Calculations on a C atom (in C12H33HfN4; bonded to 3 H and N; 1.6 Å above the adsorbate-free surface's top heavy atom; one of 2 alike) of reacted Hf(NEtMe)4 (turned into C12H33HfN4 (with H from the slab, on O)) on (0001) surface of α-quartz (SiO$_{2}$) with 9.7 geminal silanol groups per nm² (surface coverage 0.70 nm⁻²) with r²SCAN+rVV10 (remark: other products may be lower) yield a C-H bond length (min) of 1.09 Å, a length of the longest carbon–hydrogen bond of 1.10 Å and a C–N bond length of 1.45 Å.